DFT results

Calculations on KNbS2 (space group P63/mmc) with r2SCAN+rVV10 with independent particles and HSE06's gap yield an independent-particle electronic dielectric constant of 10.13, a difference in optical absorption threshold between polarizations of 0.38 eV, a maximum theoretical power conversion efficiency (PCE) of a solar absorber layer 500 nm thick of 23.4 % and a linear absorption coefficient at a wavelength of 589 nm of 33.05 per μm.
With r2SCAN+rVV10 with independent particles and HSE06's gap, we obtain for SiBr₂Cl₄ (space group C2, monoclinic) (gap: HSE06, wavelength: 366, thickness: 500) an independent-particle electronic dielectric constant of 3.86.
With r2SCAN+rVV10 with independent particles and HSE06's gap, we obtain for Tc₄O₁₁F₆ (space group P1̄, triclinic) an independent-particle electronic dielectric constant of 4.85, a difference in optical absorption threshold between polarizations of 0.36 eV, a maximum theoretical power conversion efficiency (PCE) of a solar absorber layer 500 nm thick of 14.1 % and a linear absorption coefficient at a wavelength of 589 nm of 0.00 per μm.
With r2SCAN+rVV10 with independent particles and r2SCAN+rVV10's gap, we obtain for α-germanium selenide an independent-particle electronic dielectric constant of 13.45 and a difference in optical absorption threshold between polarizations of 0.34 eV.
With r2SCAN with independent particles and HSE06's gap, we obtain for SrHgTi₂O₆ (space group P4₂/nmc, tetragonal) an independent-particle electronic dielectric constant of 5.86, an Abbe no. of 13.5, a difference in optical absorption threshold between polarizations of 0.42 eV, a maximum theoretical power conversion efficiency (PCE) of a solar absorber layer 500 nm thick of 2.6 % and a linear absorption coefficient at a wavelength of 589 nm of 0.00 per μm.
Calculations on KAgSe (space group P6₃/mmc, hexagonal) with r2SCAN+rVV10 with independent particles and HSE06's gap yield an independent-particle electronic dielectric constant of 6.13, a difference in optical absorption threshold between polarizations of 1.78 eV, a maximum theoretical power conversion efficiency (PCE) of a solar absorber layer 500 nm thick of 32.7 % and a linear absorption coefficient at a wavelength of 589 nm of 8.75 per μm.
With r2SCAN with independent particles and HSE06's gap, we obtain for RbBr₂Cl (space group R3m, rhombohedral) an independent-particle electronic dielectric constant of 3.81, a difference in optical absorption threshold between polarizations of 0.01 eV and a linear absorption coefficient at a wavelength of 589 nm of 0.00 per μm.
Calculations on KAlH2F2 (space group P4/mmm) (gap: HSE06, wavelength: 589, thickness: 500) with r2SCAN+rVV10 with independent particles and HSE06's gap yield an independent-particle electronic dielectric constant of 2.30.
With r2SCAN with independent particles and HSE06's gap, we obtain for alpha-germanium nitride an independent-particle electronic dielectric constant of 4.37, an Abbe no. of 34.9, a difference in optical absorption threshold between polarizations of 0.61 eV and a linear absorption coefficient at a wavelength of 589 nm of 0.00 per μm.
Calculations on TlAu(CN)4 (space group C2/m) (gap: HSE06, wavelength: 589, thickness: 500) with r2SCAN with independent particles and HSE06's gap yield an independent-particle electronic dielectric constant of 3.08.
With r2SCAN with independent particles and HSE06's gap, we obtain for NaBr₂(ClO₂) (space group C2, monoclinic) (gap: HSE06, wavelength: 589, thickness: 500) an independent-particle electronic dielectric constant of 3.43.
Calculations on LuAgMgS₃ (space group P3m1, trigonal) with an independent-particle absorption spectrum (r2SCAN, shifted to HSE06's gap) yield an independent-particle electronic dielectric constant of 5.72, a Δn(ω→0) in the IPA of 0.069, a long-wavelength refractive index (IPA) of 2.39, a difference in optical absorption threshold between polarizations of 0.43 eV and a theoretical optical absorption edge minus bandgap of 1.48 eV.
With r2SCAN+rVV10 with independent particles and r2SCAN+rVV10's gap, we obtain for demicheleite-(I) (BiSI) (space group Pnma) an independent-particle electronic dielectric constant of 9.77 and a difference in optical absorption threshold between polarizations of 0.22 eV.
With r2SCAN+rVV10 with independent particles and HSE06's gap, we obtain for NaHg₂InO₄ (space group C2/m, monoclinic) an independent-particle electronic dielectric constant of 4.50, an Abbe no. of 19.2, a difference in optical absorption threshold between polarizations of 0.66 eV, a maximum theoretical power conversion efficiency (PCE) of a solar absorber layer 500 nm thick of 2.4 % and a linear absorption coefficient at a wavelength of 589 nm of 0.00 per μm.
Measurements on AgGaSe2 (I-42d) find an electronic permittivity of 6.8 (298 K). With r2SCAN+rVV10 with independent particles and r2SCAN+rVV10's gap, we obtain for chalcopyrite silver gallium selenide (space group I4̄2d, tetragonal) an independent-particle electronic dielectric constant of 8.10 and a difference in optical absorption threshold between polarizations of 0.26 eV.
Calculations on LaCdSbO (space group P4/nmm, tetragonal) with r2SCAN with independent particles and r2SCAN's gap yield an independent-particle electronic dielectric constant of 11.13 and a difference in optical absorption threshold between polarizations of 0.28 eV.